Computed values

crystal	case	theory	mean Cu bond length in the bulk-like region of a domain [angstrom]	mean Cu bond length at the domain wall [angstrom]	average bond distance around Cu in the transition state of domain-wall migration [angstrom]
the 180° domain wall on (11-20) in wurtzite CuBr	the armchair inversion boundary, at +3% biaxial strain across the polar axis	r2SCAN+rVV10	2.458	2.478	2.460